Calculated properties

the reaction NH3* → NH2* + H* on Mo(110) precovered with 1.1 C6H6 per nm², 1.75 nm² cell by harmonic transition-state theory on rev-vdW-DF2 (remark: this method missed its lab check on clean surfaces' barriers; any barrier to entering the layer is left out) => base-10 logarithm of the reaction probability per incident gas molecule at 300 °C, if not blocked by the layer -0.3